Calculated properties

crystal; space group; system; measured; functional; remark; effective mass of electrons [m₀]
CaMnC2O6; R-3; -; -; GGA-PBEsol; -; 1.77
zinc-blende GeC; F-43m; biaxially strained by -1.5% in the (110) plane; -; GFN1-xTB (tight binding); -; 0.36
PbO; -; 2D slab, +1.5% in-plane biaxial strain; -; GGA-PBEsol; -; 0.38
tetragonal LiOH; P4/nmm; biaxially strained by +1% in the (001) plane; -; r2SCAN+D4; -; 0.67
monoclinic CuBiCl4; C2/m; -; -; LDA; -; 0.60
MgPbZrHfO6; I-4; -; -; r²SCAN; doubtful; 0.48
delafossite CuAlO2; R-3m; -; -; GGA-PBEsol; -; 0.68
hexagonal InS; P6_3/mmc; -; InS (orthorhombic, Pnnm): electron mass 0.4 m_e; LDA (VWN); -; 0.11
orthorhombic Ba2ScNbO6; Pmm2; biaxially strained by +2.4% in the (010) plane; -; GGA-PBE; doubtful; 1.10
SnPtS2Se2; -; sheet; -; GGA-PBE; doubtful: the result may have an error that comes from the set-up or the analysis; 0.53
tetragonal Pb3Hf2S7; I4/mmm; -; -; GGA-PBEsol; -; 0.27
tetragonal ZnSn3O4; I4mm; [001] axis strained uniaxially by -1%; -; PBE+U+D3(BJ)-ATM; -; 0.34